Simulation summary

Formula & Symmetry & Theory & n (λ = 589 nm, E at 40° to a) & Refractive index at 589 nm for light polarized at 36° to b & n at 589 nm along the indicatrix axis 41° from the crystallographic c axis \\
\hline
TlFeBr₅ & #2 & r²SCAN+U+rVV10 shifted to the HSE06 gap & 2.18 & 2.38 & 2.60 \\